Simulation summary

A C atom (in C3H9Si; bonded to 3 H and Si; one of 3 alike) of reacted SiHMe3 (split into C3H9Si (on O) and H (on Si)) on dried a-SiO2 with strained, exposed Si atoms and 1.4 free OH groups per nm² (coverage 0.69 per nm²) was studied in PBEsol ΔSCF on r2SCAN+rVV10 geometries (remark: not checked against measurements; one small patch, and a learned potential made the glass; the surface is metastable, as it has a lower form; other products may be lower), where its core-level C 1s binding-energy shift (relative to C bonded to 3 H and Si in gaseous SiHMe3) equals -0.33 eV.